First-principles data

Within DFT (r2SCAN), the (010) surface of orthorhombic ordered SnTe0.5Se0.5 [No. 26] is found to have a surface energy γ of 0.18 J m⁻². Within DFT (r2SCAN), the (210) surface of orthorhombic ReFeP [No. 62] (non-spin-polarized) is found to have a surface energy γ of 2.41 J m⁻².